DFT results

* 2H-aluminium nitride, Hᵢ-Mg_Al associate, charge +1, spin 1/2, about Cs symmetry, nucleus: Al with 4 N at 1.87 to 1.91 Å, 1.91 Å from the atom with the most spin: HSE06 (remark: the isotropic part lacks core polarization) principal ²⁷Al hyperfine coupling of smallest magnitude -24.3 MHz, intermediate-magnitude principal value of the ²⁷Al hyperfine tensor -28.8 MHz, aluminum-27 A-tensor principal value with the largest magnitude -30.0 MHz
* alpha-aluminum(III) oxide, Y_Al-C_O associate, charge +1, spin 1/2, about C1 symmetry, nucleus: Al with 6 O at 1.84 to 1.97 Å, 2.88 Å from the atom with the most spin: HSE06 (remark: a lower, rearranged state exists; the isotropic part lacks core polarization) principal ²⁷Al hyperfine coupling of smallest magnitude 16.8 MHz, intermediate-magnitude principal value of the ²⁷Al hyperfine tensor 17.5 MHz, aluminum-27 A-tensor principal value with the largest magnitude 22.5 MHz